First-principles data

Sc2SbSe [P4/mmm], on the lattice of In2SbSe by DFT-HSE06 → average DOS within approximately ±0.2 eV of the Fermi level 0.451 states/eV per atom, Fermi velocity averaged over the Fermi surface 5.628 10⁵ m/s
ZrCdGa2 [P4/mmm, No. 123] by DFT-PBEsol → average DOS within approximately ±0.2 eV of the Fermi level 0.300 states/eV per atom, Fermi velocity averaged over the Fermi surface 7.644 10⁵ m/s, VRH shear modulus G 56.08 GPa, polycrystalline Young's modulus (Hill) 142.8 GPa, elastic modulus C11 169.1 GPa, elastic modulus C12 75.99 GPa
MgCuZn2 [Cmmm, No. 65], lattice parameters set to MgAgZn2 values by r2SCAN+D4 → average DOS within approximately ±0.2 eV of the Fermi level 0.286 states/eV per atom, Fermi velocity averaged over the Fermi surface 10.75 10⁵ m/s
Y2RuNi [P4/mmm, No. 123] by DFT-PBEsol → average DOS within approximately ±0.2 eV of the Fermi level 0.491 states/eV per atom, VRH shear modulus G 47.50 GPa, polycrystalline Young's modulus (Hill) 124.2 GPa, elastic modulus C11 200.3 GPa, elastic modulus C12 50.01 GPa, elastic modulus C13 72.86 GPa
Ni2AuIn3 [Cmmm, No. 65] by rMGGAC → average DOS within approximately ±0.2 eV of the Fermi level 0.441 states/eV per atom
Zr3TiSi4 [Pm] by DFT-HSE06 → average DOS within approximately ±0.2 eV of the Fermi level 0.183 states/eV per atom
Hf3Ga5 [Pmmm, No. 47] by DFT-r2SCAN → average DOS within approximately ±0.2 eV of the Fermi level 0.423 states/eV per atom
BaCuSn3 [I4mm, No. 107] by DFT-r2SCAN → average DOS within approximately ±0.2 eV of the Fermi level 0.242 states/eV per atom, polarization-averaged intraband plasma energy 4.672 eV, unscreened plasma energy in the basal plane 5.521 eV, c-axis Drude plasma frequency 2.127 eV, ρ0λ averaged over transport directions 23.23 10⁻¹⁶ Ω m², resistivity–mean free path product in the basal plane 17.12 10⁻¹⁶ Ω m²
NbSiP [P4/nmm, No. 129] by DFT-PBEsol → average DOS within approximately ±0.2 eV of the Fermi level 0.226 states/eV per atom
Ni2Ga2Sn [P-3m1, No. 164], -4.5% (0001) biaxial strain by r2SCAN-L → average DOS within approximately ±0.2 eV of the Fermi level 0.295 states/eV per atom, strain energy per atom 40.77 meV/atom, ⟨σ∥⟩ (tension positive) -8.800 GPa
Ag4NiAu [P4/mmm, No. 123] by DFT (LDA) → average DOS within approximately ±0.2 eV of the Fermi level 0.430 states/eV per atom
HfNbSi2C4 [P3m1, No. 156] by WC → average DOS within approximately ±0.2 eV of the Fermi level 0.376 states/eV per atom
Cd2PtAg [P4/mmm] by LDA+SOC → average DOS within approximately ±0.2 eV of the Fermi level 0.301 states/eV per atom
NbMo5 [Cmmm] by r2SCAN+SOC → average DOS within approximately ±0.2 eV of the Fermi level 0.498 states/eV per atom
YLaAgCu [F-43m, No. 216] by HSEsol → average DOS within approximately ±0.2 eV of the Fermi level 0.538 states/eV per atom
ErCoAg [Imma, No. 74], lattice parameters set to ErCoZn values by DFT-HSE06 → average DOS within approximately ±0.2 eV of the Fermi level 0.491 states/eV per atom, spin polarisation near the Fermi level 4.12 %, largest local magnetic moment (spin contribution) 2.837 μ_B
VWS2Te2 [P-6m2, No. 187] by DFT (LDA) → average DOS within approximately ±0.2 eV of the Fermi level 0.830 states/eV per atom, spin polarisation near the Fermi level -18.78 %, largest local magnetic moment (spin contribution) 0.357 μ_B
fcc Cu, uniaxial strain ∥ [110]: +1% by DFT-HSE06 → average DOS within approximately ±0.2 eV of the Fermi level 0.224 states/eV per atom, Fermi velocity averaged over the Fermi surface 14.51 10⁵ m/s
TaIrGe [P-62m, No. 189], lattice parameters set to TaNiGe values by DFT-r2SCAN → average DOS within approximately ±0.2 eV of the Fermi level 0.743 states/eV per atom
Y3Ga [P4/mmm] by DFT-HSE06 → average DOS within approximately ±0.2 eV of the Fermi level 0.829 states/eV per atom, Fermi velocity averaged over the Fermi surface 3.126 10⁵ m/s
V7Cr [I4/mmm, No. 139], (001) plane strained biaxially by +3%, remaining dimensions unchanged by DFT-PBEsol → average DOS within approximately ±0.2 eV of the Fermi level 1.675 states/eV per atom, strain energy per atom 31.18 meV/atom, ⟨σ∥⟩ (tension positive) 12.08 GPa
TaPtSe3Te [Cm, No. 8], -1.2% (100) biaxial strain by rVV10 (remark: doubtful: the average over energy may be far from the value at the Fermi level itself, and can even change the other way) → average DOS within approximately ±0.2 eV of the Fermi level 0.588 states/eV per atom
ZrTe [P-6m2], +1.5% uniaxial strain along [11-20], other dimensions held by OFR2 → average DOS within approximately ±0.2 eV of the Fermi level 0.157 states/eV per atom, Fermi velocity averaged over the Fermi surface 2.600 10⁵ m/s, strain energy per atom 2.148 meV/atom, uniaxial stress σ (positive in tension) 1.987 GPa
Au2PdZn [P4/mmm, No. 123] by PBEsol+SOC → average DOS within approximately ±0.2 eV of the Fermi level 0.334 states/eV per atom